Crystal; Method; ETS − EIS, with the adsorbed reactant as initial state [eV]
AlFI* → AlI* + F* on the Al-terminated NiAl(100) surface; RPBE//rev-vdW-DF2; 0.45